First-principles data

bare Mo(110) versus GaN(0001), with OH on three in four of the top Ga atoms and H₂O on the rest, initial uptake of MoO2Cl2 with no inhibitor, under 10 Pa of precursor | transition-state theory on rev-vdW-DF2//r2SCAN+rVV10 (no better than guessing on published processes) (remark: this method missed its lab check on sticking probabilities; first steps on ideal surfaces, not a film's selectivity; the limits are for a further step that takes 1 s or no time; the slab has a lower form; this approach missed its lab check on selectivity; uptake on GaN may be too low; uptake on Mo(110) may be too high) | lower bound on the orders of magnitude by which uptake is faster on Mo(110) than on GaN at 250 °C: 2.3 | lower bound on the orders of magnitude by which uptake is faster on Mo(110) than on GaN at 400 °C: 3.3 | lower bound on the orders of magnitude by which uptake is faster on Mo(110) than on GaN at 550 °C: 3.9 | upper bound on log10 of the uptake-rate ratio, Mo(110) to GaN, at 250 °C: 5.2 | upper bound on log10 of the uptake-rate ratio, Mo(110) to GaN, at 400 °C: 5.6 | upper bound on log10 of the uptake-rate ratio, Mo(110) to GaN, at 550 °C: 5.8